| Crystal | Case | Theory | Remark | Result |
|---|---|---|---|---|
| dissociation of adsorbed SiH2CH3 into adsorbed SiHCH3 and an adsorbed H atom on Si-terminated PtSi(011) (axes b < a < c) | - | rev-vdW-DF2 | - | Si-H distance in the transition state (breaking bond) 2.32 Å; magnitude of the transition state's imaginary frequency (rigid slab) 158 cm-1; net Bader charge on the adsorbate in the transition state 0.00 e; zero-point correction to the forward barrier -0.05 eV |
| the gas-phase dissociation Sb(vinyl) → Sb + C2H3 | - | PBE0-D3(BJ)//ωB97X-D3(BJ) | not checked against measurements | bond dissociation energy at 0 K 2.51 eV |
| adsorbate-free Cu (111) facet | surface Cu atom (bonded to 9 Cu, and to I of the adsorbate; level with the adsorbate-free surface's top heavy atom; one of 6 alike) beside intact adsorbed ZrI4, 1.14 nm⁻² coverage | r2SCAN+rVV10 | - | shortest bond length Cu-Cu 2.51 Å; longest bond length Cu-Cu 2.58 Å; bond length Cu-I (to the adsorbate) 2.89 Å |
| decomposition of the OH adsorbate to H and O adatoms on silicon-terminated Mo5Si3(110) | - | optB88-vdW//rev-vdW-DF2 | not checked against measurements | reaction energy (each species adsorbed separately) -0.72 eV |